DFT results

## W4Fe in I4/m
r2SCAN results
density of states within about 0.2 eV of the Fermi level: 0.538 states/eV per atom
spin polarisation near the Fermi level: 25.17 %
largest spin moment on one atom: 2.539 μB

## ScHfAu4 intermetallic in C2/m, No. 12, strained +1.5% in shear between [001] and [010]
PBEsol results
density of states within about 0.2 eV of the Fermi level: 0.219 states/eV per atom
energy relative to the unstrained cell: 1.448 meV/atom
shear stress: 1.716 GPa

## WNi7 in I4/mmm
vdW-DF-C09 results
density of states within about 0.2 eV of the Fermi level: 1.017 states/eV per atom

## ordered In2Se0.5S0.5 in Amm2, No. 38, +1.5% (001) biaxial strain
r2SCAN results
density of states within about 0.2 eV of the Fermi level: 0.209 states/eV per atom
energy relative to the unstrained cell: 2.242 meV/atom
mean in-plane stress, positive in tension: 0.901 GPa